Calculated properties

## a single Sn adatom on monolayer WSe2
r²SCAN+rVV10 results
distance to the nearest Se atom (at the easiest hop's saddle): 2.91 Å
height above the clean surface's outermost atom (at the easiest hop's saddle): 2.42 Å
Bader charge (at the easiest hop's saddle): 0.35 e
magnitude of its Hirshfeld spin moment (at the easiest hop's saddle): 1.17 μB

## isolated Mo adatom on a 1T-HfSe₂ monolayer
r²SCAN+rVV10 results
distance to the nearest Se atom (at its lowest site): 2.44 Å
height above the clean surface's outermost atom (at its lowest site): 0.65 Å
Bader charge (at its lowest site): 0.43 e
magnitude of its Hirshfeld spin moment (at its lowest site): 0.00 μB